| crystal | space group | method | remark | result |
|---|---|---|---|---|
| GeS3Tl2 | P-1 | r2SCAN + SOC | - | undoped conductivity σ divided by scattering time τ at 900 K 0.00027 ×10¹⁸ per Ω m s |
| As2CuGa3Te2 | P-4m2 | HSE06 + SOC | - | intrinsic a-axis conductivity per unit relaxation time (σ_a/τ) at T = 600 K 0.0013 ×10¹⁸ per Ω m s; intrinsic a-axis conductivity per unit relaxation time (σ_a/τ) at T = 900 K 0.041 ×10¹⁸ per Ω m s; σ_c/τ (undoped, 600 K) 0.0010 ×10¹⁸ per Ω m s; σ_c/τ (undoped, 900 K) 0.030 ×10¹⁸ per Ω m s |
| MgZn2N2 | P-3m1 | r2SCAN + SOC | The undoped crystal's own electrons and holes change the coefficient by 10 μV/K or more up to 10¹⁸ per cm³ at 600 K and up to 10¹⁹ at 900 K, and the second set's often at heavier doping and lower temperature too. Those values, of which some even have their sign reversed, hang on the gap, and on giving electrons and holes the same relaxation time. r2SCAN usually makes a gap too narrow. HSE06 gives these bands a gap of 1.45 eV | intrinsic a-axis conductivity per unit relaxation time (σ_a/τ) at T = 600 K 0.0073 ×10¹⁸ per Ω m s; intrinsic a-axis conductivity per unit relaxation time (σ_a/τ) at T = 900 K 0.12 ×10¹⁸ per Ω m s; σ_c/τ (undoped, 600 K) 0.0074 ×10¹⁸ per Ω m s; σ_c/τ (undoped, 900 K) 0.12 ×10¹⁸ per Ω m s |
| chalcopyrite CdSb2Si | - | r2SCAN + SOC | The undoped crystal's own electrons and holes change the coefficient by 10 μV/K or more up to 10¹⁹ per cm³ at 900 K, and the second set's often at heavier doping and lower temperature too. Those values hang on the gap, and on giving electrons and holes the same relaxation time. r2SCAN usually makes a gap too narrow. HSE06 gives these bands a gap of 0.84 eV | undoped conductivity σ divided by scattering time τ at room temperature 2.7e-05 ×10¹⁸ per Ω m s; undoped conductivity σ divided by scattering time τ at 600 K 0.012 ×10¹⁸ per Ω m s; undoped conductivity σ divided by scattering time τ at 900 K 0.16 ×10¹⁸ per Ω m s |
| Ag2CdSe2SiTe2 | C2 | HSE06 + SOC | - | undoped conductivity σ divided by scattering time τ at 600 K 3.3e-05 ×10¹⁸ per Ω m s; undoped conductivity σ divided by scattering time τ at 900 K 0.0033 ×10¹⁸ per Ω m s |
| chalcopyrite AgGaSe2 | I-42d | HSE06 + SOC | - | undoped conductivity σ divided by scattering time τ at 900 K 0.00097 ×10¹⁸ per Ω m s |
| GeHfTe | P4/nmm | HSE06 + SOC | - | intrinsic a-axis conductivity per unit relaxation time (σ_a/τ) at room temperature 380 ×10¹⁸ per Ω m s; intrinsic a-axis conductivity per unit relaxation time (σ_a/τ) at T = 600 K 380 ×10¹⁸ per Ω m s; intrinsic a-axis conductivity per unit relaxation time (σ_a/τ) at T = 900 K 370 ×10¹⁸ per Ω m s; σ_c/τ (undoped, 300 K) 35 ×10¹⁸ per Ω m s; σ_c/τ (undoped, 600 K) 35 ×10¹⁸ per Ω m s; σ_c/τ (undoped, 900 K) 35 ×10¹⁸ per Ω m s |
| RuSbP | Pmn21 | HSE06 + SOC | - | intrinsic a-axis conductivity per unit relaxation time (σ_a/τ) at room temperature 1.2e-05 ×10¹⁸ per Ω m s; intrinsic a-axis conductivity per unit relaxation time (σ_a/τ) at T = 600 K 0.015 ×10¹⁸ per Ω m s; intrinsic a-axis conductivity per unit relaxation time (σ_a/τ) at T = 900 K 0.23 ×10¹⁸ per Ω m s; σ_bb/τ at zero doping and T = 300 K 1.9e-05 ×10¹⁸ per Ω m s; σ_bb/τ at zero doping and T = 600 K 0.021 ×10¹⁸ per Ω m s; σ_bb/τ at zero doping and T = 900 K 0.29 ×10¹⁸ per Ω m s |